Calculated properties

crystal  system  theory  remark  trap energy E<sub>T</sub> − E<sub>V</sub> for the 0/-1 transition, with respect to the a-Si<sub>3</sub>N<sub>4</sub> valence band [eV]
an N vacancy near the interface of SiO2 on Si3N4 (model 2)  0.4 Å into the amorphous SiO2 from interface 2, at a site bonded to 3 Si  TASK  one site in one model; a metastable level in HSE06; the defect moves or rebonds away from this site; the same calculation in HSE06 missed its lab check  1.38